Re (rhenium) (No. 194), solute Ti atoms by PBEsol on r2SCAN geometries (remark: the same calculation in r2SCAN missed its lab check on differences between solutes) → equilibrium vacancy-mechanism diffusion activation energy Q, measured from its lowest-energy site 4.96 eV